formula & symmetry & case & theory & result \\
\hline
La6MnZnN2 & I4/mmm & - & DFT (PBEsol) & lattice constant a 5.354 Å; lattice constant c 16.17 Å; density 7.034 g/cm³; mean distance to the nearest neighbour 2.589 Å; shortest distance from Zn to its first shell of neighbours 3.156 Å; longest distance from Zn to its first shell of neighbours 3.156 Å \\
La2PtSi3 & Imm2 & - & r2SCAN meta-GGA & lattice constant a 4.221 Å; lattice constant b 4.314 Å; lattice constant c 14.40 Å; density 7.055 g/cm³; mean distance to the nearest neighbour 2.660 Å \\
Ba$_{4}$B$_{2}$O$_{6}$BrCl & P3m1, trigonal & - & r2SCAN meta-GGA & lattice constant a 5.511 Å; lattice constant c 10.92 Å; density 4.520 g/cm³; mean distance to the nearest neighbour 2.038 Å \\
Ba$_{3}$SrHf$_{4}$O$_{12}$ & Amm2, orthorhombic & +1.2% isotropic strain within the (001) plane & DFT (PBEsol) & lattice constant a 8.349 Å; lattice constant b 8.352 Å; lattice constant c 8.256 Å; density 8.108 g/cm³; mean distance to the nearest neighbour 2.221 Å; shortest distance from O to its first shell of neighbours 2.064 Å \\